Simulation summary

| Formula | Space group | Theory | Formation energy [eV atom⁻¹] |
|---|---|---|---|
| BaMg2La | #225 | DFT-PBEsol | -0.01 |